Calculated properties

r2SCAN+rVV10 predicts that tetragonal FrYTe₄ [P4/nbm] has a mean Bader charge (Fr) of 0.78 e, a mean Bader charge (Y) of 1.82 e and a mean Bader charge (Te) of -0.65 e.